Calculated properties

compound  space group  case  theory  remark  result
RbKCl2  P4/mmm  (110) surface, 9.4 Å film  PBE  doubtful: it includes the strain energy of another functional's geometry  surface energy 0.1 J/m2
ordered Mg0.75Zn0.25O(11-20)  P3m1  6.6 Å film  HSE06@PBE  -  computed band gap 4.0 eV
PbWS4  I41/a  (001) surface, 15.5 Å film  LDA  -  electron affinity 5.4 eV
La2Ni2In  P4/mbm  -  r2SCAN  -  volume 23 Å³/atom
A15 Mo3Os  Pm-3n  Os_Mo⁰, 32-atom cell  r2SCAN  -  density of states within about 0.4 eV of the Fermi level 0.910 states/eV per atom
MnP-type PtSi(010)  -  7.2 Å film  PBE  -  density of states within about 0.2 eV of the Fermi level 0.361 states/eV per atom
Zr  -  film with its surfaces parallel to the (111) planes, about 10 Å thick, with Hf for the outermost Zr  PW91  -  work function 4.4 eV
PdAl  -  film with its surfaces parallel to the (110) planes, about 9 Å thick, with Mg for the outermost Al  PBEsol  -  work function 4.1 eV
β-TaNO  P21/c  (010) surface, 7.5 Å film  BLYP  -  ionization energy 2.8 eV
Cd2ZnS3  Imm2  neutral Zn vacancy, 30-atom cell, from the pure elements  r2SCAN  -  formation energy 4.7 eV
InAlGa2O6  Cm  -  SevenNet-0 (machine-learned potential)  -  bulk modulus 145 GPa
HfNbAl6  C2/m  -  r2SCAN  -  density of states within about 0.2 eV of the Fermi level 0.255 states/eV per atom
TiNbC2  R-3m  Ti_Nb⁰, 28-atom cell  r²SCAN+rVV10  -  density of states within about 0.4 eV of the Fermi level 0.284 states/eV per atom
wurtzite InSb  P63mc  (10-10) surface, 12.1 Å film  PBE  -  mean distance to the nearest neighbour 2.844 Å; distance between the film's outermost nuclei 10.13 Å; shortest distance between two atoms 2.792 Å
anti-CdCl2-type Cs2O(11-20)  R-3m  10.3 Å film  r2SCAN  -  surface energy 0.2 J/m2
SnGeSi  P3m1  -  r2SCAN  -  computed gap between filled and empty levels 0.000 eV
RhCoAl2  P4/mmm  Cu substituting for Rh, 1 in 8  PBE  -  lattice constant a 4.142 Å; lattice constant c 2.949 Å; mean distance from the doped site to its 8 nearest neighbours 2.529 Å; change in volume per atom -0.098 %
TiTaAl2  Pmmm  Nb_Ta, 1 in 8  PBEsol  -  lattice constant a 2.813 Å; lattice constant b 4.068 Å; lattice constant c 5.605 Å; mean distance from the doped site to its 12 nearest neighbours 2.838 Å; change in volume per atom 0.008 %
PtAl2  I4/mcm  (100) surface, 6.1 Å film  PBEsol  -  work function 3.8 eV
ordered Ge0.5Si0.5O2(010)  Cmmm  12.3 Å film  HSE06@PBE  -  electron affinity 4.9 eV
NbAl(010)  Cmmm  12.9 Å film  PBEsol  -  computed band gap 0.0 eV
Hf4TiS2Se8  P3m1  neutral S-on-Hf antisite (site 1 of 4), 45-atom cell, from the pure elements  r²SCAN+D3(BJ)  -  formation energy 6.1 eV
BaTe  -  film with its surfaces parallel to the (110) planes, about 10 Å thick, with Pb for the outermost Ba  HSE06@PBE  -  ionization energy 5.6 eV
ordered Mg0.5Cd0.5Se(010)  Pmn21  8.5 Å film  PBEsol+D3(BJ)  doubtful: it includes the strain energy of another functional's geometry  surface energy 0.6 J/m2
InGaAlP3(11-20)  P3m1  8.0 Å film  PBEsol  -  ionization energy 5.4 eV
B1 InN(001)  -  11.6 Å film  PBE  doubtful: it includes the strain energy of another functional's geometry  surface energy 0.7 J/m2
TiSiN2O  P21  -  r²SCAN+D3(BJ)-ATM  doubtful  mean electron effective mass 4.48 m_e
Co2Ag2SiGe3  Pm  -  PET-OMat-S (machine-learned potential)  -  bulk modulus 97 GPa
CaZrCo4Si4(010)  C2/m  5.7 Å film  r2SCAN  -  density of states within about 0.2 eV of the Fermi level 0.683 states/eV per atom
SnGeSi4  Imm2  -  LDA  doubtful: the gap is so narrow that the bands may be inverted  mean electron effective mass 0.23 m_e
ordered Hf0.75Zr0.25N  Pm-3m  V_Hf⁰, 32-atom cell  PBEsol  -  mean outward shift of the defect site's first shell of neighbours 0.059 Å; largest shift of a host atom 0.063 Å
WMoSTe3  P3m1  V_Te⁰ (site 3 of 3), 24-atom cell  rVV10  -  mean outward shift of the defect site's first shell of neighbours -0.093 Å; largest shift of a host atom 0.115 Å